Simulation summary

Sr2Au3Zn4Sn (P-4m2) by r2SCAN -> reflectance (450 nm) 68 %, reflectance (550 nm) 71 %, reflectance (633 nm) 67 %, reflectance (650 nm) 67 %
Sc4GaSnO (Cmcm) by r2SCAN -> magnetisation 0.085 T, spin polarisation at Fermi level 78 %
Ni3V2O8 (Cmce) by r2SCAN+U -> bulk over shear modulus 2.01, longitudinal sound speed 6.98 km/s, transverse sound speed 3.82 km/s, mean sound speed 4.26 km/s, Debye temperature 575 K, minimum lattice thermal conductivity 1.7 W/(m K)
Sr4NiAu (C2/c) by r2SCAN -> electrons per atom (filled shells, Ni 3d) 9.2, band centre from the Fermi level (filled shells, Ni 3d) -1.19 eV, electrons per atom (filled shells, Au 5d) 9.9, band centre from the Fermi level (filled shells, Au 5d) -4.84 eV
ordered TiSe0.5S1.5 (R-3m) by r2SCAN+rVV10 -> mean Bader basin volume (Ti) 8.8 Å³, mean Bader basin volume (Se) 28.7 Å³, mean Bader basin volume (S) 25.8 Å³
Zr4PtSi (P4/mcc) by r2SCAN -> shear modulus 48.5 GPa, Young's modulus 130 GPa, Poisson ratio 0.34, density 8.17 g/cm³, hydrostatic bulk modulus 137 GPa, universal anisotropy index 0.35
Sc2CoAg (P4/mmm) by r2SCAN -> mean Bader basin volume (Sc) 11.5 Å³, mean Bader basin volume (Co) 22.0 Å³, mean Bader basin volume (Ag) 26.0 Å³
C24H16Cl4I2N4O4Ru2 (P-1), Mössbauer hyperfine parameters of 99Ru by r2SCAN+rVV10 -> isomer shift against Ru metal (Ru) -0.18 mm/s, quadrupole coupling (Ru) 0.96 mm/s, field gradient Vzz (Ru) 12.4 ×10²¹ V/m², field gradient's asymmetry (Ru) 0.21